Calculated properties

Crystal & Symmetry & Case & Theory & Remark & Result \\
\hline
W$_{3}$Ta$_{5}$ & R32 & - & PBEsol & - & average DOS within approximately ±0.4 eV of the Fermi level 0.983 states/eV per atom; ΔE$_{mix}$ vs. Pm-3n Ta and Pm-3n W 13.03 meV atom⁻¹ \\
Au5Sn & R32 & Rh substituting for Sn, 12.5% Rh & PBEsol & - & average DOS within approximately ±0.4 eV of the Fermi level 0.345 states/eV per atom \\
Sr2Ru2As2N & C2/m & Sb substituting for As, 1 in 8 & TM & - & average DOS within approximately ±0.4 eV of the Fermi level 0.509 states/eV per atom \\
La10Ag8ZnCu & I4/mmm & - & r2SCAN+D3(BJ) & - & average DOS within approximately ±0.4 eV of the Fermi level 0.970 states/eV per atom \\
Ag5Al7 & Pm & neutral Al vacancy (site 1 of 5), 24-atom cell & PBEsol & - & average DOS within approximately ±0.4 eV of the Fermi level 0.312 states/eV per atom \\
GaNi$_{2}$Co$_{5}$ & Amm2 & - & PBEsol & - & average DOS within approximately ±0.4 eV of the Fermi level 1.046 states/eV per atom; spin polarisation in the vicinity of the Fermi level -53.52 %; maximum local spin moment 1.692 μ_B \\
MoW$_{2}$Ta$_{2}$Si$_{10}$ & Fmm2 & neutral missing tungsten atom (site 1 of 2), cell size N$_{atoms}$ = 45 & r2SCAN+SOC & - & average DOS within approximately ±0.4 eV of the Fermi level 0.251 states/eV per atom \\
Pt$_{4}$Si & P4/nmm & neutral hydrogen at an interstitial site, cell size N$_{atoms}$ = 40 & r²SCAN & - & average DOS within approximately ±0.4 eV of the Fermi level 0.531 states/eV per atom \\
CaTiIr2Ge & I-4m2 & neutral Ti-on-Ca antisite, 25-atom cell & r2SCAN+SOC & - & average DOS within approximately ±0.4 eV of the Fermi level 0.619 states/eV per atom \\
Al$_{5}$NiFe$_{4}$ & P4/mmm & substitutional platinum impurity at the nickel site, 1 out of 4 & PBEsol & - & average DOS within approximately ±0.4 eV of the Fermi level 0.942 states/eV per atom; spin polarisation in the vicinity of the Fermi level -46.77 %; maximum local spin moment 0.914 μ_B \\
Sn$_{7}$Pd$_{5}$ & I4mm & substitutional arsenic impurity at the tin site (site 2 of 3), 1 out of 21 & r²SCAN & - & average DOS within approximately ±0.4 eV of the Fermi level 0.368 states/eV per atom \\
AuAg3In & R3m & Zn substituting for In, 1 in 7 & r²SCAN & - & average DOS within approximately ±0.4 eV of the Fermi level 0.303 states/eV per atom \\
La2Pt3Al4Sn & P-4m2 & Pb substituting for Sn, 1 in 4 & HSE06 & - & average DOS within approximately ±0.4 eV of the Fermi level 0.479 states/eV per atom \\
AlY$_{3}$O & R-3m & substitutional tin impurity at the aluminum site, 1 out of 7 & HSE06 & - & average DOS within approximately ±0.4 eV of the Fermi level 0.563 states/eV per atom \\
SnCd$_{4}$S$_{3}$Te$_{2}$ & Cm & neutral missing cadmium atom (site 4 of 4), cell size N$_{atoms}$ = 30 & OFR2 & - & average DOS within approximately ±0.4 eV of the Fermi level 0.238 states/eV per atom \\
B2 CuPd & - & substitutional cadmium impurity at the copper site, 1 out of 16 & PBEsol & doubtful & average DOS within approximately ±0.4 eV of the Fermi level 0.899 states/eV per atom \\
WTaSSe$_{3}$ & P-3m1 & - & rVV10 & - & average DOS within approximately ±0.4 eV of the Fermi level 0.353 states/eV per atom \\
ZnPt$_{4}$La & F-43m & neutral nitrogen at an interstitial site, cell size N$_{atoms}$ = 24 & r²SCAN & - & average DOS within approximately ±0.4 eV of the Fermi level 0.405 states/eV per atom \\
MoN & P3m1 & Br substituting for N, 1 in 18 & WC & - & average DOS within approximately ±0.4 eV of the Fermi level 0.571 states/eV per atom \\
Ni$_{2}$MgO$_{4}$ & C2/m & substitutional zinc impurity at the nickel site (site 1 of 3), 1 out of 8 & r2SCAN+rVV10 & doubtful: the average over energy may be far from the value at the Fermi level itself, and can even change the other way & average DOS within approximately ±0.4 eV of the Fermi level 0.163 states/eV per atom \\
BiIn$_{7}$Au$_{4}$ & P-43m & - & r2SCAN+SOC & - & average DOS within approximately ±0.4 eV of the Fermi level 0.337 states/eV per atom \\
SnGe7 & C2/m & neutral Ge interstitial, 32-atom cell & PBEsol & - & average DOS within approximately ±0.4 eV of the Fermi level 0.184 states/eV per atom \\
Al$_{11}$Cu$_{5}$ & P4mm & substitutional cadmium impurity at the aluminum site (site 7 of 7), dopant: Cd, 9.09% & M11-L & - & average DOS within approximately ±0.4 eV of the Fermi level 0.331 states/eV per atom \\
NiNbB$_{2}$ & Pnma & substitutional aluminum impurity at the nickel site, dopant: Al, 25% & r2SCAN+SOC & - & average DOS within approximately ±0.4 eV of the Fermi level 0.289 states/eV per atom \\